DFT results

At the r²SCAN level, Zr7Bi (Fm-3m) shows a CIELAB lightness of 78, a redness (a*) of 0.00, a b* of -2 and a chroma (C*<sub>ab</sub>) of 2.
According to r²SCAN, CrPt<sub>12</sub>In<sub>3</sub> (P4/mmm) has a cell volume per atom of 15.8 Å³/atom.
According to r²SCAN, BaMgZn<sub>2</sub>In<sub>2</sub> (P-3m1) has a R(450 nm) of 64 %, a R(550 nm) of 63 %, a R(633 nm) of 62 % and a R(650 nm) of 62 %.
According to r²SCAN, La<sub>3</sub>Mg<sub>2</sub>Ag<sub>3</sub> (P6<sub>3</sub>/mcm) has an unscreened Drude plasma energy of 2.47 eV, a minimum unscreened plasma energy over polarizations of 2.13 eV, a lowest plasmon energy of 10.06 eV, a Q<sub>LSP</sub> (−ε′/ε″) at 633 nm of 0.68, a solar energy absorption of an opaque layer of 37 % and a T<sub>vis</sub> of a 10 nm film of 34 %.
According to r²SCAN, Cd(BF<sub>4</sub>)F (C2/c) has an electron effective mass m<sub>e</sub>* along the c direction of 0.56 m_e, an effective electron mass along a* of 0.70 m_e and an electron effective mass along the b axis of 0.84 m_e.
At the r²SCAN level, NiAuIn<sub>2</sub> (Imm2) shows a 5p-projected electron count per In site in the occupied bands of 2.2 and a DOS-weighted average of E − E<sub>F</sub> over occupied In 5p states of -3.80 eV.
At the r²SCAN level, La2NiPaS5 (Cmc21) shows a cell volume per atom of 21.9 Å³/atom.
According to r²SCAN, Sm<sub>5</sub>Tb<sub>3</sub>N<sub>8</sub> (R-3m) has an E<sub>f</sub> of -1.81 eV/atom.